Compound, Space group, System, Theory, Remark, Result
the aqueous cleavage of the Si-N bond of SiF3-NHSiH3 (a cluster model of silicon nitride) by H2PO4⁻, -, "3 further explicit waters, etchant at 1 mol/L, associative path", ωB97M-V/C-PCM//B3LYP-D4, this method missed its lab check; ωB97M-V's Si-N barriers are far below those from measured etch rates, "Δ‡G at 25 °C (greatest increase from the reactants or any preceding local minimum) 48.7 kJ mol⁻¹; log₁₀(k_TST/s⁻¹) per bond (25 °C, [etchant] = 1 M) 4.3"
beta-silicon nitride, No. 176, "gold in an interstitial position (Au_i), charge +1, atom: Au with 9 N at 2.37 to 2.86 Å and 3 Si at 2.74 Å, part of the defect", DFT-r2SCAN, -, ground-state Bader charge of Au 0.30 e